Relaxed structures from a DFT study of Ta(NMe2)5 adsorbed on bare θ-TaN(0001), ending in Ta

They can include metastable forms and reference structures, such as a clean host or a free molecule. Learned potentials proposed many of the starting structures, and made any amorphous part.

A slab (C10H30N41Ta49), relaxed in r2SCAN+rVV10 with the first 36 atoms held:
130
Lattice="10.1499 0 0 -5.0749 8.79 0 0 0 33" pbc="T T F"
Ta 0 0 5
Ta 5.075 0 5
Ta 2.537 1.465 5
Ta 7.612 1.465 5
Ta 0 2.93 5
Ta 5.075 2.93 5
Ta -2.537 4.395 5
Ta 2.537 4.395 5
Ta 0 5.86 5
Ta 5.075 5.86 5
Ta -2.537 7.325 5
Ta 2.537 7.325 5
N 3.383 0 6.44
N 8.458 0 6.44
N 0.846 1.465 6.44
N 5.921 1.465 6.44
N -1.692 2.93 6.44
N 3.383 2.93 6.44
N 0.846 4.395 6.44
N 5.921 4.395 6.44
N -1.692 5.86 6.44
N 3.383 5.86 6.44
N -4.229 7.325 6.44
N 0.846 7.325 6.44
Ta 0 0 7.88
Ta 5.075 0 7.88
Ta 2.537 1.465 7.88
Ta 7.612 1.465 7.88
Ta 0 2.93 7.88
Ta 5.075 2.93 7.88
Ta -2.537 4.395 7.88
Ta 2.537 4.395 7.88
Ta 0 5.86 7.88
Ta 5.075 5.86 7.88
Ta -2.537 7.325 7.88
Ta 2.537 7.325 7.88
N 3.385 0.002 9.328
N 8.457 0.001 9.316
N 0.852 1.464 9.319
N 5.915 1.463 9.327
N 3.386 2.926 9.329
N 8.455 2.929 9.316
N 0.847 4.398 9.317
N 5.917 4.391 9.322
N -1.693 5.86 9.32
N 3.382 5.857 9.319
N -4.227 7.324 9.319
N 0.843 7.326 9.323
Ta 0.007 0.001 10.755
Ta 5.073 0 10.789
Ta 2.542 1.462 10.788
Ta 7.605 1.465 10.76
Ta 0.004 2.931 10.75
Ta 5.071 2.925 10.79
Ta 2.539 4.391 10.767
Ta 7.605 4.393 10.759
Ta -0.003 5.865 10.765
Ta 5.076 5.855 10.762
Ta -2.535 7.328 10.772
Ta 2.533 7.326 10.759
N -1.684 2.927 12.146
N 8.465 0.001 12.157
N 0.845 1.469 12.174
N 5.91 1.462 12.212
N 3.387 2.92 12.218
N 0.841 4.408 12.164
N 5.914 4.392 12.193
N -1.7 5.853 12.176
N 3.379 5.858 12.167
N 0.854 7.321 12.188
N 5.92 7.322 12.173
N -1.696 8.785 12.225
Ta 10.128 0.016 13.615
Ta 7.684 1.465 13.618
Ta -0.003 2.947 13.589
Ta -2.528 4.396 13.622
Ta 2.533 4.431 13.639
Ta 5.072 5.867 13.632
Ta -2.576 7.308 13.645
Ta 2.585 7.324 13.621
Ta 2.537 1.484 13.747
Ta -0.02 5.823 13.661
Ta 0.038 8.768 13.734
Ta 5.063 2.893 13.768
H 7.398 1.959 15.568
H 7.389 3.897 15.595
H -0.863 6.523 15.563
H 2.802 3.872 15.837
H 0.929 6.202 15.822
H -3.145 7.487 15.938
N 0.38 8.237 15.92
N 2.112 1.86 15.994
N 5.508 2.926 15.995
C 6.946 2.908 15.952
H 0.757 0.23 16.112
H 1.031 3.683 16.085
C 0.059 6.826 16.126
H 5.483 5.041 16.164
H 0.023 1.822 16.293
Ta 4.054 1.06 16.428
C 2.017 3.283 16.358
H 2.435 7.872 16.381
C 0.906 1.222 16.546
H 6.958 0.695 16.791
C 5.212 4.156 16.765
C 1.573 8.447 16.76
H 7.411 2.919 16.961
H 4.171 4.228 17.046
C -2.847 7.314 16.984
H -2.43 6.299 17.052
H -0.162 6.578 17.169
H 2.175 3.464 17.43
N -1.937 8.32 17.483
H 0.957 1.104 17.636
H -3.795 7.302 17.55
H 5.811 4.199 17.681
H 1.367 8.114 17.788
N 4.305 1.845 18.326
H 6.404 2.08 18.343
C -1.605 7.914 18.842
H 2.28 1.677 18.895
H -1.319 6.852 18.872
C 5.547 2.133 19.009
C 3.232 2.034 19.283
H -0.784 8.495 19.252
H 3.126 3.101 19.535
H 5.543 3.123 19.489
H -2.474 8.01 19.512
H 5.719 1.399 19.816
H 3.425 1.508 20.23

A slab (C10H30N41Ta49), relaxed in r2SCAN+rVV10 with the first 36 atoms held:
130
Lattice="10.1499 0 0 -5.0749 8.79 0 0 0 33" pbc="T T F"
Ta 0 0 5
Ta 5.075 0 5
Ta 2.537 1.465 5
Ta 7.612 1.465 5
Ta 0 2.93 5
Ta 5.075 2.93 5
Ta -2.537 4.395 5
Ta 2.537 4.395 5
Ta 0 5.86 5
Ta 5.075 5.86 5
Ta -2.537 7.325 5
Ta 2.537 7.325 5
N 3.383 0 6.44
N 8.458 0 6.44
N 0.846 1.465 6.44
N 5.921 1.465 6.44
N -1.692 2.93 6.44
N 3.383 2.93 6.44
N 0.846 4.395 6.44
N 5.921 4.395 6.44
N -1.692 5.86 6.44
N 3.383 5.86 6.44
N -4.229 7.325 6.44
N 0.846 7.325 6.44
Ta 0 0 7.88
Ta 5.075 0 7.88
Ta 2.537 1.465 7.88
Ta 7.612 1.465 7.88
Ta 0 2.93 7.88
Ta 5.075 2.93 7.88
Ta -2.537 4.395 7.88
Ta 2.537 4.395 7.88
Ta 0 5.86 7.88
Ta 5.075 5.86 7.88
Ta -2.537 7.325 7.88
Ta 2.537 7.325 7.88
N 3.382 0.001 9.319
N 8.459 0.003 9.329
N 0.842 1.464 9.328
N 5.925 1.463 9.322
N -1.689 2.925 9.327
N 3.382 2.928 9.319
N 0.844 4.391 9.323
N 5.922 4.392 9.316
N -1.693 5.857 9.316
N 3.379 5.859 9.317
N -4.233 7.33 9.319
N 0.847 7.324 9.318
Ta -0.001 0.003 10.788
Ta 5.078 0.002 10.763
Ta 2.532 1.464 10.771
Ta 7.617 1.463 10.791
Ta 0 2.926 10.789
Ta 5.079 2.924 10.759
Ta 2.532 4.389 10.764
Ta 7.615 4.387 10.76
Ta 0 5.854 10.759
Ta 5.07 5.862 10.751
Ta -2.543 7.329 10.755
Ta 2.538 7.327 10.767
N 5.914 4.399 12.146
N 8.461 0.004 12.218
N 0.849 1.461 12.223
N 5.924 1.458 12.194
N -1.685 2.921 12.213
N 3.39 2.923 12.177
N 0.842 4.401 12.188
N 3.372 5.848 12.163
N -1.7 5.861 12.157
N 0.846 7.32 12.168
N 5.916 7.32 12.176
N -1.692 8.789 12.172
Ta 2.567 1.434 13.645
Ta 5.066 2.937 13.623
Ta 7.575 4.453 13.619
Ta 5.058 5.841 13.591
Ta -0.023 5.897 13.621
Ta -2.539 7.299 13.615
Ta 2.503 7.3 13.638
Ta -0.009 8.784 13.635
Ta -0.004 2.97 13.736
Ta 2.577 4.392 13.657
Ta 5.061 8.778 13.746
Ta 7.645 1.471 13.766
H 5.616 2.989 15.605
H 2.383 3.328 15.553
H 7.291 3.948 15.579
H 2.875 7.777 15.827
N 0.276 3.511 15.926
H 1.742 5.028 15.851
H 2.7 0.883 15.956
N 7.386 1.827 15.993
C 6.692 3.086 15.966
N 4.957 8.21 15.989
H 5.558 0.76 16.138
C 1.653 3.957 16.131
H 3.94 6.348 16.075
H -3.1 7.876 16.088
H 6.056 6.431 16.277
C 3.781 7.401 16.348
Ta -0.419 1.497 16.429
H -0.502 5.442 16.415
C -4.026 7.496 16.531
C 6.463 0.946 16.742
C -0.514 4.406 16.791
H -1.555 4.111 16.853
C 2.69 1.211 17.008
H 6.456 3.477 16.979
H 1.838 8.786 16.997
H 3.354 2.084 17.093
H 1.985 3.865 17.17
H 3.538 7.442 17.418
N 1.358 1.479 17.5
H 3.176 0.392 17.567
H -3.937 7.6 17.62
H 6.129 1.421 17.67
H -0.095 4.402 17.808
N 8.918 1.266 18.322
H 7.646 2.952 18.377
C 1.526 1.958 18.864
H 2.284 2.756 18.907
H 5.028 8.395 18.863
C 8.038 2.172 19.024
C 9.309 0.233 19.261
H 0.601 2.352 19.275
H 1.893 1.159 19.527
H 7.187 1.652 19.492
H 3.372 8.38 19.506
H 8.58 2.675 19.844
H 9.663 0.653 20.214

A slab (C10H30N41Ta49), relaxed in r2SCAN+rVV10 with the first 36 atoms held:
130
Lattice="10.1499 0 0 -5.0749 8.79 0 0 0 33" pbc="T T F"
Ta 0 0 5
Ta 5.075 0 5
Ta 2.537 1.465 5
Ta 7.612 1.465 5
Ta 0 2.93 5
Ta 5.075 2.93 5
Ta -2.537 4.395 5
Ta 2.537 4.395 5
Ta 0 5.86 5
Ta 5.075 5.86 5
Ta -2.537 7.325 5
Ta 2.537 7.325 5
N 3.383 0 6.44
N 8.458 0 6.44
N 0.846 1.465 6.44
N 5.921 1.465 6.44
N -1.692 2.93 6.44
N 3.383 2.93 6.44
N 0.846 4.395 6.44
N 5.921 4.395 6.44
N -1.692 5.86 6.44
N 3.383 5.86 6.44
N -4.229 7.325 6.44
N 0.846 7.325 6.44
Ta 0 0 7.88
Ta 5.075 0 7.88
Ta 2.537 1.465 7.88
Ta 7.612 1.465 7.88
Ta 0 2.93 7.88
Ta 5.075 2.93 7.88
Ta -2.537 4.395 7.88
Ta 2.537 4.395 7.88
Ta 0 5.86 7.88
Ta 5.075 5.86 7.88
Ta -2.537 7.325 7.88
Ta 2.537 7.325 7.88
N 8.458 0 9.317
N 0.842 1.465 9.317
N 5.92 1.47 9.321
N -1.694 2.933 9.325
N 3.387 2.931 9.322
N 0.847 4.392 9.319
N 5.921 4.394 9.334
N -1.695 5.854 9.32
N 3.387 5.857 9.324
N 0.847 7.323 9.318
N 5.917 7.319 9.322
N -1.692 8.789 9.312
Ta 5.077 0.003 10.752
Ta 2.538 1.465 10.752
Ta 7.613 1.471 10.766
Ta -0.004 2.933 10.767
Ta 5.074 2.933 10.79
Ta 2.543 4.391 10.77
Ta 7.609 4.395 10.793
Ta 0 5.857 10.759
Ta 5.075 5.851 10.793
Ta -2.543 7.319 10.753
Ta 2.542 7.322 10.763
Ta 5.073 8.784 10.759
N 3.382 -0.001 12.147
N 8.454 0.003 12.173
N 0.84 1.469 12.167
N 5.922 1.464 12.184
N -1.691 2.937 12.19
N 3.377 2.921 12.184
N 0.854 4.396 12.186
N -1.683 5.864 12.184
N 3.382 5.854 12.201
N 0.847 7.323 12.158
N 5.907 7.312 12.173
N 5.923 4.397 12.255
Ta 10.12 0.012 13.625
Ta 2.509 1.431 13.593
Ta 7.576 1.454 13.633
Ta 0.028 5.885 13.619
Ta -2.517 7.34 13.594
Ta 2.535 7.335 13.633
Ta -0.019 8.769 13.607
Ta 0.012 2.925 13.659
Ta 5.075 2.903 13.741
Ta 2.513 4.421 13.659
Ta -2.471 4.391 13.765
Ta 5.079 5.857 13.772
H -2.948 7.336 15.533
H -4.517 8.464 15.581
H 2.284 3.28 15.663
H 3.311 4.792 15.67
H 0.024 3.637 15.796
H -1.266 2.358 15.901
N 4.354 2.947 15.931
C -3.997 7.505 15.912
H 6.791 0.963 16.028
N -1.943 4.381 16.014
N 5.325 6.325 15.975
H 3.078 1.267 16.07
C 3.176 3.782 16.131
H 3.534 7.461 16.15
H 4.794 0.906 16.306
C -0.953 3.333 16.269
H -0.455 5.851 16.421
C 4.024 1.644 16.511
Ta 6.112 4.065 16.465
H -2.089 6.389 16.742
C -1.441 5.526 16.796
C 4.155 6.788 16.763
H -3.718 7.874 16.923
C 7.087 1.113 17.075
H 3.552 5.967 17.128
H 8.157 0.875 17.158
H 2.918 3.956 17.184
H -0.709 3.237 17.336
N 6.795 2.452 17.542
H 3.863 1.705 17.596
H 4.481 7.368 17.633
H 6.555 0.352 17.672
H -1.325 5.238 17.852
N 5.553 4.745 18.327
H -3.588 6.597 18.357
H 8.339 2.159 18.948
C 7.301 2.521 18.907
H 4.522 2.986 18.857
C 5.999 5.936 19.012
C 4.734 3.98 19.246
H 7.279 3.532 19.302
H 3.776 4.494 19.43
H 5.166 6.508 19.449
H 6.724 1.867 19.578
H 6.665 5.669 19.851
H 5.219 3.859 20.226

A slab (C10H30N41Ta49), relaxed in r2SCAN+rVV10 with the first 36 atoms held:
130
Lattice="10.1499 0 0 -5.0749 8.79 0 0 0 33" pbc="T T F"
Ta 0 0 5
Ta 5.075 0 5
Ta 2.537 1.465 5
Ta 7.612 1.465 5
Ta 0 2.93 5
Ta 5.075 2.93 5
Ta -2.537 4.395 5
Ta 2.537 4.395 5
Ta 0 5.86 5
Ta 5.075 5.86 5
Ta -2.537 7.325 5
Ta 2.537 7.325 5
N 3.383 0 6.44
N 8.458 0 6.44
N 0.846 1.465 6.44
N 5.921 1.465 6.44
N -1.692 2.93 6.44
N 3.383 2.93 6.44
N 0.846 4.395 6.44
N 5.921 4.395 6.44
N -1.692 5.86 6.44
N 3.383 5.86 6.44
N -4.229 7.325 6.44
N 0.846 7.325 6.44
Ta 0 0 7.88
Ta 5.075 0 7.88
Ta 2.537 1.465 7.88
Ta 7.612 1.465 7.88
Ta 0 2.93 7.88
Ta 5.075 2.93 7.88
Ta -2.537 4.395 7.88
Ta 2.537 4.395 7.88
Ta 0 5.86 7.88
Ta 5.075 5.86 7.88
Ta -2.537 7.325 7.88
Ta 2.537 7.325 7.88
N 3.381 0.003 9.32
N 0.847 1.464 9.327
N 5.922 1.466 9.317
N -1.689 2.928 9.32
N 3.377 2.931 9.329
N 0.849 4.392 9.326
N 5.919 4.394 9.318
N -1.691 5.859 9.319
N 3.379 5.858 9.325
N 0.848 7.324 9.318
N 5.917 7.326 9.319
N 3.385 8.787 9.324
Ta 0.002 -0.001 10.77
Ta 5.076 0.005 10.755
Ta 2.536 1.465 10.784
Ta 7.616 1.464 10.76
Ta 0.003 2.929 10.779
Ta 5.067 2.929 10.762
Ta -2.536 4.393 10.758
Ta 2.533 4.394 10.79
Ta 0.004 5.856 10.763
Ta 5.067 5.859 10.763
Ta -2.539 7.327 10.757
Ta 2.537 7.321 10.772
N 0.852 1.452 12.213
N 5.933 1.477 12.156
N 3.366 2.932 12.218
N 8.45 2.928 12.182
N 0.847 4.394 12.21
N 5.92 4.387 12.163
N -1.693 5.858 12.165
N 3.376 5.862 12.201
N 0.841 7.336 12.17
N 5.919 7.316 12.177
N -1.687 8.782 12.174
N 3.389 8.787 12.196
Ta 7.633 1.502 13.645
Ta 5.119 2.925 13.612
Ta -2.528 4.378 13.627
Ta 5.098 5.825 13.616
Ta -0.026 5.902 13.622
Ta -2.536 7.289 13.617
Ta -0.028 8.772 13.602
Ta 2.523 1.481 13.733
Ta 0.031 2.953 13.662
Ta 2.522 7.34 13.672
Ta -5.054 8.778 13.661
Ta 2.542 4.419 13.777
N 3.296 8.722 15.246
H 6.804 1.436 15.536
H 5.253 7.834 15.517
H 4.902 0.258 15.657
H 4.828 2.165 15.681
H -2.971 7.968 15.929
N 2.99 1.137 15.989
C 7.565 0.823 16.096
C 4.428 1.208 16.069
H -0.901 4.622 16.134
N 2.665 4.763 16.116
H 4.551 5.723 16.133
C 4.467 8.429 16.084
H 2.242 6.829 16.186
Ta 1.831 2.883 16.338
H 0.828 5.805 16.365
H -0.198 0.547 16.522
H 4.623 4.011 16.48
H 8.197 1.512 16.646
C 4.026 4.901 16.649
C 1.88 5.893 16.631
C -2.536 8.681 16.646
H 6.953 0.222 16.779
H 4.2 7.724 16.881
H -2.03 3.608 17.015
H 4.822 1.184 17.096
C -1.027 4.059 17.061
H -1.705 8.168 17.136
N 0.013 3.054 17.226
H 1.773 0.093 17.403
H 4.007 5.128 17.723
H 1.973 5.978 17.722
H -1.019 4.755 17.916
N 2.604 2.719 18.286
H 8.849 1.843 18.378
C -0.303 2.295 18.436
H 3.655 0.892 18.51
H 0.424 1.507 18.626
H 1.457 4.416 18.823
C 3.499 1.84 19.009
H 4.485 2.301 19.193
C 2.232 3.767 19.227
H -0.318 2.959 19.309
H 3.093 4.394 19.507
H 3.082 1.605 20.002
H 1.851 3.335 20.163

A slab (C10H30N41Ta49), relaxed in r2SCAN+rVV10 with the first 36 atoms held:
130
Lattice="10.1499 0 0 -5.0749 8.79 0 0 0 33" pbc="T T F"
Ta 0 0 5
Ta 5.075 0 5
Ta 2.537 1.465 5
Ta 7.612 1.465 5
Ta 0 2.93 5
Ta 5.075 2.93 5
Ta -2.537 4.395 5
Ta 2.537 4.395 5
Ta 0 5.86 5
Ta 5.075 5.86 5
Ta -2.537 7.325 5
Ta 2.537 7.325 5
N 3.383 0 6.44
N 8.458 0 6.44
N 0.846 1.465 6.44
N 5.921 1.465 6.44
N -1.692 2.93 6.44
N 3.383 2.93 6.44
N 0.846 4.395 6.44
N 5.921 4.395 6.44
N -1.692 5.86 6.44
N 3.383 5.86 6.44
N -4.229 7.325 6.44
N 0.846 7.325 6.44
Ta 0 0 7.88
Ta 5.075 0 7.88
Ta 2.537 1.465 7.88
Ta 7.612 1.465 7.88
Ta 0 2.93 7.88
Ta 5.075 2.93 7.88
Ta -2.537 4.395 7.88
Ta 2.537 4.395 7.88
Ta 0 5.86 7.88
Ta 5.075 5.86 7.88
Ta -2.537 7.325 7.88
Ta 2.537 7.325 7.88
N 0.846 1.469 9.32
N 5.919 1.466 9.321
N -1.692 2.935 9.327
N 3.383 2.931 9.323
N 0.844 4.397 9.331
N 5.928 4.392 9.328
N -1.69 5.857 9.335
N 3.381 5.856 9.316
N -4.224 7.323 9.318
N 0.839 7.318 9.324
N -1.694 8.788 9.321
N 3.381 8.789 9.317
Ta 0.001 0.001 10.749
Ta 2.536 1.466 10.761
Ta 7.611 1.468 10.759
Ta -0.001 2.934 10.773
Ta 5.078 2.931 10.769
Ta -2.53 4.399 10.796
Ta 2.537 4.394 10.766
Ta -0.002 5.857 10.799
Ta 5.08 5.857 10.752
Ta -2.537 7.321 10.774
Ta 2.53 7.318 10.753
Ta -0.007 8.788 10.761
N 3.385 8.775 12.148
N 3.376 0.005 12.172
N 0.836 1.471 12.181
N 5.914 1.459 12.18
N -1.692 2.93 12.211
N 3.384 2.933 12.194
N 0.866 4.375 12.223
N 5.932 4.399 12.205
N 3.383 5.86 12.161
N 0.836 7.333 12.18
N 5.911 7.333 12.161
N -1.695 5.858 12.259
Ta 10.138 0.004 13.599
Ta 7.639 1.4 13.596
Ta 2.564 1.451 13.637
Ta 5.055 2.904 13.644
Ta 5.054 5.903 13.593
Ta 2.565 7.332 13.609
Ta 0.015 8.743 13.618
Ta -0.012 2.888 13.661
Ta 2.555 4.388 13.661
Ta -2.577 7.413 13.688
Ta -2.55 4.45 13.795
Ta -0.023 5.853 13.751
H 6.795 2.78 14.493
N 0.947 4.33 15.28
C 5.837 4.581 15.329
H 2.929 5.203 15.548
H -0.71 2.91 15.608
H 5.23 3.684 15.683
H 5.195 5.452 15.662
H 2.12 1.214 15.763
H 1.725 7.306 15.947
N 7.143 4.547 15.992
H 3.839 0.655 16.059
C 0.169 3.399 16.121
C 2.123 4.642 16.12
N -2.729 7.922 16.07
C 2.796 0.502 16.318
Ta -1.465 6.312 16.276
H -4.753 8.519 16.312
H 7.081 2.44 16.355
H 0.798 2.627 16.566
H 2.535 3.749 16.593
H 6.62 0.084 16.732
H 5.697 6.82 16.66
C -4.029 7.812 16.752
C 7.171 3.384 16.906
H -0.325 3.965 16.916
H 1.844 5.38 16.874
C 1.394 7.794 16.869
N 0.009 7.463 17.136
H 2.643 0.79 17.369
H 8.084 3.371 17.49
H 6.332 3.434 17.606
H 2.044 7.475 17.705
H -3.91 8.056 17.818
N -1.57 5.548 18.208
H 4.919 0.42 18.303
H 6.476 5.563 18.334
C -0.307 8.126 18.403
H 0.493 5.454 18.612
H -1.336 7.948 18.711
C -2.797 5.428 18.967
C -0.463 5.206 19.075
H 0.356 7.79 19.212
H -0.456 4.127 19.31
H 7.26 4.453 19.471
H -2.833 6.195 19.758
H -0.521 5.731 20.04

A slab (C10H30N41Ta49), relaxed in rev-vdW-DF2 with the first 36 atoms held:
130
Lattice="10.1844 0 0 -5.0922 8.8199 0 0 0 33.1122" pbc="T T F"
Ta 0 0 5.017
Ta 5.092 0 5.017
Ta 2.546 1.47 5.017
Ta 7.638 1.47 5.017
Ta 0 2.94 5.017
Ta 5.092 2.94 5.017
Ta -2.546 4.41 5.017
Ta 2.546 4.41 5.017
Ta 0 5.88 5.017
Ta 5.092 5.88 5.017
Ta -2.546 7.35 5.017
Ta 2.546 7.35 5.017
N 3.394 0 6.462
N 8.487 0 6.462
N 0.849 1.47 6.462
N 5.941 1.47 6.462
N -1.698 2.94 6.462
N 3.395 2.94 6.462
N 0.849 4.41 6.462
N 5.941 4.41 6.462
N -1.698 5.88 6.462
N 3.394 5.88 6.462
N -4.243 7.35 6.462
N 0.849 7.35 6.462
Ta 0 0 7.907
Ta 5.092 0 7.907
Ta 2.546 1.47 7.907
Ta 7.638 1.47 7.907
Ta 0 2.94 7.907
Ta 5.092 2.94 7.907
Ta -2.546 4.41 7.907
Ta 2.546 4.41 7.907
Ta 0 5.88 7.907
Ta 5.092 5.88 7.907
Ta -2.546 7.35 7.907
Ta 2.546 7.35 7.907
N 8.485 0.001 9.348
N 8.484 2.939 9.349
N 0.85 4.414 9.349
N 3.396 0.003 9.36
N 0.856 1.469 9.351
N 5.935 1.468 9.359
N 3.398 2.936 9.361
N 5.937 4.406 9.354
N -1.698 5.88 9.352
N 3.394 5.877 9.35
N -4.241 7.349 9.351
N 0.846 7.352 9.354
Ta 0.007 0.002 10.791
Ta 5.09 0 10.825
Ta 2.551 1.468 10.825
Ta 7.63 1.471 10.796
Ta 0.005 2.941 10.788
Ta 5.089 2.935 10.827
Ta 2.548 4.406 10.803
Ta 7.631 4.408 10.795
Ta -0.003 5.885 10.8
Ta 5.093 5.875 10.799
Ta -2.542 7.354 10.808
Ta 2.542 7.352 10.794
N 8.493 0.003 12.195
N 0.85 1.474 12.215
N -1.69 2.938 12.188
N 0.843 4.426 12.204
N 5.934 4.407 12.234
N -1.706 5.873 12.215
N 3.39 5.877 12.204
N -4.244 7.349 12.211
N 0.857 7.345 12.229
N 5.93 1.466 12.254
N 3.399 2.93 12.259
N -1.7 8.818 12.266
Ta -0.008 2.958 13.634
Ta 10.167 0.016 13.656
Ta 7.71 1.466 13.66
Ta -2.535 4.417 13.666
Ta 2.544 4.45 13.68
Ta -0.015 5.845 13.701
Ta 5.093 5.887 13.674
Ta -2.589 7.336 13.685
Ta 2.591 7.347 13.66
Ta 2.544 1.487 13.793
Ta 5.078 2.902 13.809
Ta 0.039 8.8 13.781
H 7.424 1.962 15.623
H 7.431 3.909 15.649
H -0.909 6.559 15.627
H 0.898 6.215 15.827
H 2.804 3.898 15.868
N 2.111 1.878 16.044
N 5.529 2.942 16.04
C 6.971 2.919 16.012
H -3.17 7.506 16.017
N 0.37 8.263 15.981
H 1.015 3.706 16.105
H 0.751 0.239 16.16
H 5.492 5.068 16.193
C 0.033 6.851 16.172
H 0.009 1.841 16.331
C 2.009 3.307 16.392
H 2.441 7.851 16.371
Ta 4.06 1.066 16.49
C 0.899 1.24 16.595
H 7.021 0.661 16.823
C 5.223 4.178 16.804
C 1.594 8.443 16.789
H 7.432 2.93 17.033
H 4.173 4.249 17.082
C -2.879 7.348 17.076
H -2.467 6.322 17.163
H -0.147 6.577 17.227
H 2.156 3.507 17.472
H -3.833 7.353 17.648
N -1.954 8.354 17.561
H 0.943 1.129 17.695
H 5.824 4.233 17.729
H 1.416 8.095 17.826
N 4.317 1.861 18.392
H 6.43 2.054 18.41
H -1.304 6.884 18.95
C -1.603 7.952 18.922
H 2.276 1.715 18.953
C 5.564 2.147 19.073
C 3.236 2.07 19.343
H -0.778 8.544 19.326
H 5.579 3.159 19.529
H 3.137 3.151 19.583
H -2.473 8.04 19.605
H 5.719 1.43 19.91
H 3.421 1.552 20.306

A slab (C10H30N41Ta49), relaxed in vdW-DF2 with the first 36 atoms held:
130
Lattice="10.427 0 0 -5.2135 9.03 0 0 0 33.9009" pbc="T T F"
Ta 0 0 5.136
Ta 5.214 0 5.136
Ta 2.606 1.505 5.136
Ta 7.82 1.505 5.136
Ta 0 3.01 5.136
Ta 5.214 3.01 5.136
Ta -2.606 4.515 5.136
Ta 2.606 4.515 5.136
Ta 0 6.02 5.136
Ta 5.213 6.02 5.136
Ta -2.606 7.525 5.136
Ta 2.606 7.525 5.136
N 3.475 0 6.616
N 8.689 0 6.616
N 0.869 1.505 6.616
N 6.083 1.505 6.616
N -1.738 3.01 6.616
N 3.475 3.01 6.616
N 0.869 4.515 6.616
N 6.083 4.515 6.616
N -1.738 6.02 6.616
N 3.475 6.02 6.616
N -4.345 7.525 6.616
N 0.869 7.525 6.616
Ta 0 0 8.095
Ta 5.214 0 8.095
Ta 2.606 1.505 8.095
Ta 7.82 1.505 8.095
Ta 0 3.01 8.095
Ta 5.214 3.01 8.095
Ta -2.606 4.515 8.095
Ta 2.606 4.515 8.095
Ta 0 6.02 8.095
Ta 5.213 6.02 8.095
Ta -2.606 7.525 8.095
Ta 2.606 7.525 8.095
N 3.477 0.003 9.591
N 8.688 0.003 9.568
N 0.875 1.503 9.577
N 6.075 1.504 9.586
N 3.479 3.003 9.583
N 8.686 3.009 9.57
N 0.871 4.514 9.567
N 6.08 4.511 9.582
N -1.741 6.021 9.572
N 3.479 6.017 9.571
N -4.342 7.523 9.574
N 0.863 7.532 9.577
Ta 0.004 0.001 11.049
Ta 0.006 3.008 11.044
Ta 2.614 4.509 11.049
Ta 0 6.026 11.045
Ta 2.605 7.529 11.043
Ta 5.207 0.004 11.099
Ta 2.611 1.501 11.096
Ta 7.809 1.506 11.055
Ta 5.212 3.004 11.092
Ta 7.813 4.514 11.053
Ta 5.216 6.016 11.063
Ta -2.606 7.528 11.072
N 8.696 0.002 12.469
N 0.857 1.505 12.508
N 6.072 1.492 12.545
N -1.732 3.01 12.472
N 3.467 3 12.531
N 0.876 4.52 12.466
N -1.733 6.011 12.483
N 3.47 6.027 12.47
N 0.871 7.524 12.509
N 6.08 7.525 12.498
N 3.473 0 12.581
N 6.065 4.516 12.551
Ta 7.855 1.497 13.985
Ta -0.029 3.011 13.976
Ta -2.496 4.506 13.993
Ta 2.535 4.559 13.967
Ta 0.006 6.017 13.971
Ta 5.208 6.041 14.039
Ta -2.595 7.507 14.022
Ta 2.645 7.507 13.961
Ta 5.191 8.998 13.979
Ta 5.13 3.012 14.099
Ta 5.252 0.008 14.195
Ta 2.579 1.51 14.173
N 5.426 4.591 15.789
H 7.599 4.81 16.067
H 3.441 5.139 16.399
H 0.526 3.266 16.54
C 6.699 4.321 16.518
H 6.894 3.263 16.644
H 7.248 1.301 16.701
N 1.843 1.577 16.715
H -3.119 7.033 16.711
H -4.442 8.741 16.651
N 0.597 8.745 16.662
H 2.738 8.714 16.657
H -0.251 1.146 16.795
H -0.208 6.755 16.82
H 1.555 6.833 16.838
Ta 3.834 0.686 16.926
C 4.4 4.896 16.853
H 2.194 3.67 16.956
C 7.127 0.279 17.067
C 0.697 0.697 17.109
C 1.41 2.943 17.112
C 0.642 7.334 17.178
H 4.703 5.785 17.422
H 4.286 4.048 17.527
H 6.681 4.778 17.508
C -2.796 7.007 17.753
H -2.179 6.111 17.901
N -2.041 8.197 18.116
H 7.234 0.28 18.162
H 0.67 0.566 18.203
H 1.11 2.965 18.17
H 0.642 7.328 18.278
H 6.499 2.27 18.371
H -3.695 6.904 18.384
N 4.402 1.905 18.515
C 5.688 2.367 19.075
H 2.411 1.792 19.304
H 5.624 3.423 19.376
C 3.359 2.283 19.506
H 3.199 3.37 19.523
C -1.69 8.086 19.553
H -1.248 7.101 19.754
H -0.974 8.844 19.853
H 5.942 1.791 19.978
H -2.59 8.174 20.179
H 3.68 1.985 20.513
